Computed values

| Crystal | Space group | Theory | D(E) averaged from about 0.2 eV below to about 0.2 eV above EF [states/eV per atom] |
|---|---|---|---|
| tetragonal GeIn2Te4 | I-4m2 | r2SCAN+rVV10 | 0.532 |